| crystal | case | theory | remark | thermodynamic energy threshold E<sub>thr</sub> at 0 K [eV] |
|---|---|---|---|---|
| the gas-phase dissociative electron attachment e⁻ + AlBr3(thf) → AlBr3⁻ + THF | thf: tetrahydrofuran | B2GP-PLYP-D3(BJ)//ωB97X-D3(BJ) | not checked against measurements | 0.11 |
| gas-phase electron-impact dissociative ionization e + Mo(C<sub>2</sub>H<sub>4</sub>)(CO) → Mo(CO)⁺ + C<sub>2</sub>H<sub>4</sub> + 2e | - | CCSD(T)//ωB97X-D3(BJ) | not checked against measurements; a ground state's spin is unsure | 7.82 |
| electron-impact fragmentation of NbO(OH)₃ gas into the cation Nb(OH)₃⁺ and the atomic anion O⁻ | - | B2GP-PLYP-D3(BJ)//ωB97X-D3(BJ) | not checked against measurements | 12.88 |
| gas-phase dissociative electron attachment e⁻ + tBuNH2 → tBu⁻ + NH2 | parent molecule: tert-butylamine | PBE0-D3(BJ)//ωB97X-D3(BJ) | not checked against measurements | 3.64 |
| gas-phase electron-impact dissociative ionization e + SeH(CF<sub>3</sub>) → SeH⁺ + CF<sub>3</sub> + 2e | - | r2SCAN-D4//ωB97X-D3(BJ) | not checked against measurements | 12.41 |
| gas-phase EI fragmentation pathway CrS<sub>2</sub> + e⁻ → CrS + S⁺ + 2e⁻ | - | CCSD(T)//ωB97X-D3(BJ) | not checked against measurements; a large triples correction | 13.62 |
| gas-phase dissociative electron attachment e⁻ + Zn(vinyl)2 → Zn(vinyl) + C2H3⁻ | - | B2GP-PLYP-D3(BJ)//ωB97X-D3(BJ) | not checked against measurements | 2.90 |
| the gas-phase ion-pair formation e⁻ + SiH2(OSiH3) → SiH2⁻ + SiH3O⁺ (rearranged) + e⁻ | - | r2SCAN-D4//ωB97X-D3(BJ) | not checked against measurements | 9.63 |
| the gas-phase dissociative electron attachment e⁻ + AsHMe → AsH + CH3⁻ | - | ωB97M-V//ωB97X-D3(BJ) | not checked against measurements | 2.46 |
| gas-phase dissociative ionization e⁻ + CoCp(C2H4)2 → Co(C2H4)2 + Cp⁺ + 2 e⁻ | - | r2SCAN-D4//ωB97X-D3(BJ) | not checked against measurements; the double hybrid and the other functionals disagree | 11.16 |
| dissociative attachment of a free electron to CrOCl<sub>4</sub> (gas phase, products CrOCl<sub>3</sub>⁻ and Cl) | - | ωB97M-V//ωB97X-D3(BJ) | not checked against measurements; far from the other functionals; spin-contaminated | -4.06 |
| the gas-phase ion-pair formation e⁻ + MoH2Cl4 → MoHCl4⁺ (rearranged) + H⁻ + e⁻ | - | CCSD(T)//ωB97X-D3(BJ) | not checked against measurements; some of this molecule's thresholds have a large triples correction; the neutral has a lower form | 9.09 |
| dissociative attachment of an electron to an isolated Te(CF<sub>3</sub>) molecule yielding CF<sub>3</sub>⁻ and atomic Te | - | r2SCAN-D4//ωB97X-D3(BJ) | not checked against measurements | 0.56 |
| gas-phase EI fragmentation pathway MoF<sub>3</sub>Cl<sub>3</sub> + e⁻ → MoF<sub>2</sub>Cl<sub>3</sub> + F⁺ + 2e⁻ | - | B2GP-PLYP-D3(BJ)//ωB97X-D3(BJ) | not checked against measurements | 20.54 |
| gas-phase dissociative electron attachment e⁻ + GaMe(SH) → GaMe + SH⁻ | - | r2SCAN-D4//ωB97X-D3(BJ) | not checked against measurements | 0.03 |
| dissociative ionization of gas-phase MoF<sub>3</sub>Cl by electron impact to give MoF<sub>2</sub>Cl⁺ + F + 2e⁻ | - | PBE0-D3(BJ)//ωB97X-D3(BJ) | not checked against measurements | 13.74 |
| dissociation of an isolated WHCl<sub>2</sub> molecule into WHCl and Cl⁻ upon capture of a free electron | - | B2GP-PLYP-D3(BJ)//ωB97X-D3(BJ) | not checked against measurements | 1.06 |
| gas-phase dissociative electron attachment e⁻ + WMe5 → WMe4 + CH3⁻ | - | PBE0-D3(BJ)//ωB97X-D3(BJ) | not checked against measurements | 1.74 |
| dissociation of an isolated WOCl<sub>3</sub> molecule into WOCl<sub>2</sub> and Cl⁻ upon capture of a free electron | - | CCSD(T)//ωB97X-D3(BJ) | not checked against measurements; some of this molecule's thresholds have a large triples correction; a ground state's spin is unsure | 0.19 |
| gas-phase EI fragmentation pathway SiF<sub>2</sub>(NH<sub>2</sub>) + e⁻ → SiF(NH<sub>2</sub>) + F⁺ + 2e⁻ | - | CCSD(T)//ωB97X-D3(BJ) | not checked against measurements | 21.84 |
| gas-phase ion-pair formation e⁻ + IrCp(CO)(PMe3) → IrCp(PMe3)⁻ + CO⁺ + e⁻ | - | r2SCAN-D4//ωB97X-D3(BJ) | not checked against measurements | 16.47 |
| gas-phase dissociative ionization e⁻ + Hf(NMe2)2(OiPr) → Hf(NMe2)2⁺ + OiPr + 2 e⁻ | - | r2SCAN-D4//ωB97X-D3(BJ) | not checked against measurements | 10.68 |
| gas-phase dissociative ionization e⁻ + PMe3 → PMe2 + CH3⁺ + 2 e⁻ | - | CCSD(T)//ωB97X-D3(BJ) | not checked against measurements | 12.92 |
| gas-phase dissociative electron attachment e⁻ + InH2(NEtMe) → InH(NEtMe)⁻ + H | - | PBE0-D3(BJ)//ωB97X-D3(BJ) | not checked against measurements | 1.32 |